Crystal & Symmetry & Case & Functional & Result \\
\hline
LiBaRh & P63/mmc & (11-20) surface, another cut & PBE & surface energy 0.60 J/m² \\
0.7 µm AlInP2 film with a doping density of 1 × 10^15 cm^-3 & - & - & PBEsol & energy relative to the constituent binaries 10.8 meV/atom \\
Mn3Ni4Sb3 & P3m1, trigonal & - & r2SCAN & D_calc 8.05 g/cc; energy above the convex hull of competing phases 48 meV/atom; cohesive energy 3.89 eV atom⁻¹; electronic DOS g(EF) 0.34 per eV per atom \\
H|Si3|NC at +1.5% strain with 12×10¹² holes per cm² & - & - & VASP (PBE, rigid bands) & energy-gap Stark shift -41 meV; gate voltage -1.20 V; capacitance-equivalent thickness (CET) 1.76 nm \\
KRhS2 & R-3m, rhombohedral & - & HSE06 & calculated band gap 2.24 eV \\
Dy4Te3S4 & C2/m, monoclinic & - & r2SCAN & ΔEf -1.99 eV atom⁻¹ \\
CoSn2TaS8 & P1, triclinic & - & r2SCAN+rVV10 & total magnetic moment per atom 0.00 Bohr magnetons per atom \\
Zr2Ir6B & Fm-3m, cubic & - & r2SCAN & volume per atom 14.6 A^3/atom \\